First-principles data

1. Ba2SrCaSe4 (P2/m): GGA-PBEsol bulk elastic modulus 44 GPa